Computed values

Ag₄Bi₂O₅ in #52 (species: Cu) was studied in HSE06, where its energy released on reaction with solid Cu equals 1.4 eV per Cu atom and its first-step mass gain due to Cu uptake equals 6.8 %.